First-principles data

When the vapor-phase conversion of RhHF5 and SiH4 into RhH2F4 and SiH3F by exchange of ligands is calculated with ωB97X-D3(BJ) (remark: a species has a lower, rearranged form), the r(Rh–F) of the reacting bond in the first reactant is 1.90 Å, the MBO of the reacting Rh–F bond in reactant 1 is 0.77 and the Hirshfeld charge of Rh in the first reactant is 0.92 e.